Simulation summary

triclinic Cu2MgSSe3Si [#1], P1 order with 67% unlike pairs | PBEsol+U (remark: doubtful: it includes the strain energy of another functional's geometry) | energy relative to the Cm order with 67% unlike pairs 11.56 meV/atom
CuHg2GaSe3S [Cc] | rev-vdW-DF2 (remark: doubtful: it includes the strain energy of another functional's geometry) | energy relative to the Cm order with 67% unlike pairs -2.834 meV/atom